Simulation summary

## tetragonal Al5Co4Pt in P4/mmm, +2.25% shear, axes [110] and [001]
HSE12s+SOC results
D(E) averaged from about 0.2 eV below to about 0.2 eV above EF: 0.131 states/eV per atom
E_strained − E_unstrained: 1.999 meV per atom
stress in shear: 2.872 GPa

## hexagonal Ir3Mo in P63/mmc
LDA results
D(E) averaged from about 0.2 eV below to about 0.2 eV above EF: 0.599 states/eV per atom

## cubic AlFrO2 in Fd-3m
r2SCAN results
effective mass of electrons: 0.28 m0

## tetragonal GeSi4 in I-4m2, under an applied pressure of 1.5 GPa
BLYP results
mean atomic volume: 21.5 Å3/atom

## tetragonal Cu2GaGeLa in I4mm
r2SCAN results
D(E) averaged from about 0.2 eV below to about 0.2 eV above EF: 0.362 states/eV per atom
directionally averaged bare plasma frequency: 5.435 eV
unscreened plasma energy in the basal plane: 5.101 eV
c-axis Drude plasma frequency: 6.049 eV
(ρλ)_avg over directions: 13.23 10⁻¹⁶ Ω m²
ρλ figure of merit for basal-plane transport: 14.49 10⁻¹⁶ Ω m²

## monoclinic Mg2MoO8Sc2W in C2/m, +1.5% uniaxial strain parallel to [010]
HSE06 results
remark: not the ground state
computed band gap: 1.78 eV

## COS in R3m
HSE06+D3 results
mean atomic volume: 22.9 Å3/atom

## trigonal Cd3S2Se4Zn3 in P3m1, ε = +1.6% along [1-100], all other strain components zero
M06-SX results
computed minimum direct energy gap: 1.824 eV